DFT results

BSi2As in I-42d, +1% biaxial strain in the (100) plane, other dimensions held by SOGGA → strain energy E_s 2.606 meV per atom, mean biaxial stress (tension positive) 2.591 GPa
monoclinic lanthanum yttrium palladium oxide (LaY3Pd4O10) in #6, -2.4% isotropic strain within the (001) plane by PBEsol → strain energy E_s 11.95 meV per atom, mean biaxial stress (tension positive) -6.509 GPa
cubic barium disilicide, +2% isotropic strain within the (111) plane by r²SCAN → strain energy E_s 8.197 meV per atom, mean biaxial stress (tension positive) 2.468 GPa
trigonal AcF2I in #164, uniaxial strain ∥ [1-100]: -2.4% by r2SCAN+rVV10 → strain energy E_s 4.127 meV per atom, axial stress under uniaxial loading (tensile positive) -2.341 GPa
rhombohedral Al2NP in #160, -3.6% isotropic strain within the (0001) plane by r2SCAN+rVV10 → strain energy E_s 31.93 meV per atom, mean biaxial stress (tension positive) -9.382 GPa
orthorhombic indium gallium aluminum arsenide (InGa2AlAs4) in #25, +0.8% isotropic strain within the (100) plane by r2SCAN+D3(BJ)-ATM → strain energy E_s 1.441 meV per atom, mean biaxial stress (tension positive) 1.198 GPa
tetragonal hafnium monosulfide in #109, -3% isotropic strain within the (001) plane by r2SCAN+SOC → strain energy E_s 33.46 meV per atom, mean biaxial stress (tension positive) -10.86 GPa
Ga5PAsSb3 in R3m, -1.6% biaxial strain in the (10-10) plane by PET-OMAD-S (machine-learned potential) → strain energy E_s 4.577 meV per atom, mean biaxial stress (tension positive) -1.824 GPa
rhombohedral NaZnSeH in #166, -1.5% isotropic strain within the (11-20) plane by r²SCAN → strain energy E_s 1.799 meV per atom, mean biaxial stress (tension positive) -1.073 GPa
K2BeGeTe4 in I-4, +3% biaxial strain in the (001) plane, other dimensions held by r²SCAN → strain energy E_s 11.95 meV per atom, mean biaxial stress (tension positive) 1.735 GPa
tetradymite-type Sb2SeTe2 in #166, +4.5% [1-100]/[0001] shear strain by optPBE-vdW → strain energy E_s 2.309 meV per atom, shearing stress (τ) 0.437 GPa
MgGa2GeN4 in I-42m, -1.5% uniaxial strain along [001], other dimensions held by PBEsol → strain energy E_s 1.970 meV per atom, axial stress under uniaxial loading (tensile positive) -3.452 GPa